At the DFT (r2SCAN) level, a Ga atom (bonded to 4 O; 3.72 Å from the defect) at an O vacancy (charge +2; the missing O was bonded to 1 Ga and 3 Zn; nearest metals Zn at 2.1 Å, Zn at 2.6 Å, Zn at 2.7 Å, Ga at 2.9 Å and In at 3.5 Å) in amorphous InGaZnO4 (remark: not checked against measurements; a learned potential made the glass; without the cell's charged background, about 0.2 eV higher per unit of positive charge; with the core hole its sign may differ) shows an initial-state Ga 1s binding-energy shift (relative to its element's mean in the defect-free film) of 0.20 eV and an initial-state Ga 1s binding-energy shift (relative to the same atom without the defect) of 0.30 eV.